Calculated properties

[r2SCAN+rVV10] M-phase (P21/c) ZrO2 (111) film with 5 layers of metal ions and vacuum on both sides, with 1 H2O taken up on each face per 49 Å² cell (remark: not checked against measurements; sensitive to the arrangement of H): unsigned vacuum potential jump ΔV_vac between opposite faces = 0.00 eV, IE shift vs. bare film (from bulk Ev, avg. of both faces) = -0.14 eV
[transition-state theory on optB88-vdW//r2SCAN+rVV10] a-SiO2 with an OH site density of 4.1 sites/nm², (cyclopentadienyl)tris(dimethylamido)hafnium adsorbed on a full inhibitor layer of butyltrihydroxysilane (bound by Si(nBu)(OH)3 + H* → SiC4H11O2* + H2O; 2.8 per nm²), 1.45 nm² cell, gas at 10 Pa (remark: not checked against measurements; one patch of a glass that a learned potential made; the slab has a lower form; with estimated vibrations): lg θeq for molecular adsorption at 250 °C, with no reactions considered = -3.3
[r2SCAN+rVV10] unsupported 2-cation-layer HfO2 (100) slab cleaved from the antipolar Pbca phase, indexed on a 10.0 × 5.2 × 5.0 Å cell, bare (remark: not checked against measurements): average Bader charge per cation in cation layer 1 from each surface, both sides averaged = 2.55 e
[ωB97M-V//ωB97X-D3(BJ)] gaseous FeCl(CO), name: carbonylchloroiron (remark: not checked against measurements): VIE = 8.79 eV, adiabatic ionization energy = 8.01 eV
[rev-vdW-DF2] F incorporated interstitially just under the mixed Al–Sc termination of Al3Sc(111), the most weakly bound atom of an adsorbed layer of 4.6 F atoms/nm² (4 per cell), with the others left on the surface, most stable site 2.15 to 4.3 Å deep: z(F) − z(top atoms of clean surface) = -3.22 Å, distance from the fluorine atom to its nearest aluminum neighbor = 1.96 Å, distance from the fluorine atom to its nearest scandium neighbor = 2.22 Å, distance from F to its nearest F neighbor in the adlayer = 5.51 Å, F Bader charge = -1.11 e
[ωB97M(2)//PBE0-D3(BJ)] gas-phase reaction PEtCl2 → PCl2 + Et: BDE_298 = 293.8 kJ mol⁻¹
[r²SCAN] amorphous InGaZnO4, O atom (bonded to 2 Ga and 1 Zn; 2.68 Å from the defect) at interstitial H (charge -1; as H on metal; nearest metals Ga at 1.9 Å, In at 1.9 Å, Ga at 3.2 Å, Ga at 3.2 Å and Ga at 3.4 Å) (remark: such values missed their lab check; a learned potential made the glass; usually not the lowest form at this charge; includes a lasting rearrangement of the glass): ¹⁷O C_Q = 4.13 MHz, EFG tensor asymmetry = 0.69
[PBE0-D3(BJ)//ωB97X-D3(BJ)] the gas-phase dissociative ionization e⁻ + LuBr2 → LuBr⁺ + Br + 2 e⁻ (remark: not checked against measurements): thermochemical threshold Eth(0 K) = 10.85 eV
[PBEsol on r2SCAN geometries] molybdenum interstitial in amorphous TiO2, Fermi level at mid-gap (remark: not checked against measurements; a learned potential made the glass): energetically favored charge state = 6 e
[PBE0-D3(BJ)] gaseous Si(NMe2)3(NEtMe): μ = 0.08 D, energy of the highest occupied molecular orbital = -5.83 eV, calculated ε_LUMO − ε_HOMO = 5.58 eV, E_ZPE = 947.3 kJ mol⁻¹, absolute entropy at 298 K (standard state) = 595 J/(mol K), strongest infrared absorption peak, harmonic wavenumber = 2972 cm⁻¹
[r2SCAN+rVV10] chlorinated rutile TiO2(110), with 2.6 terminal Cl and 2.6 bridging Cl per nm² (remark: this level lies at the slab's back; a thin slab's edges, which may be those of its other face): EC relative to E_vac = -6.14 eV
[r2SCAN-D4//ωB97X-D3(BJ)] reaction Ni(N2)(g) + e⁻ → Ni⁻(g) + N2(g) (remark: not checked against measurements): thermochemical threshold Eth(0 K) = -0.09 eV